DFT results

Q: What does DFT (r2SCAN) give for Ti4CON2 in P2/m?
A: The ρλ along the worst axis is 15.5 ×10⁻¹⁶ Ω m².

Q: What does DFT (r2SCAN) give for Pd5Cu5Ag2 intermetallic in P-1?
A: The ρλ along the worst axis is 13.2 ×10⁻¹⁶ Ω m².

Task: estimate the DFT (r2SCAN) result for Ac3AgHg2 in Cmmm.
Answer: ρλ along the worst axis 23.4 ×10⁻¹⁶ Ω m²

Q: What does DFT (r2SCAN) give for Ti4CSb2N in P-3m1?
A: The ρλ along the worst axis is 23.5 ×10⁻¹⁶ Ω m².

Q: What does DFT (r2SCAN) give for GdCrOSe2 in C2/m?
A: The ρλ along the worst axis is 501 ×10⁻¹⁶ Ω m².

Task: estimate the DFT (r2SCAN) result for ZrTi2Ru3 intermetallic in P4/mmm.
Answer: ρλ along the worst axis 17.5 ×10⁻¹⁶ Ω m²

Task: estimate the DFT (r2SCAN) result for Zr2Co2Zn intermetallic in P4/mbm.
Answer: ρλ along the worst axis 24.8 ×10⁻¹⁶ Ω m²

Task: estimate the DFT (r2SCAN) result for ScMnZn17 in R3m.
Answer: ρλ along the worst axis 21.5 ×10⁻¹⁶ Ω m² and spin polarization P of the electric current -5 %